According to r²SCAN+rVV10, the etch step F2(g) → F (on a further Si) + F (on its neighbour Si and a further Si), with the surface's Si-Si parted (the first reaction of F2 near the Si-Si back bond of (*Si)3SiF) on Si(111), with one F on each top Si atom (1.15 nm² cell) has a F-F distance at the transition state, a bond that the reaction breaks of 1.43 Å and a lower-bound estimate of the imaginary harmonic frequency at the transition state of 56 cm^-1.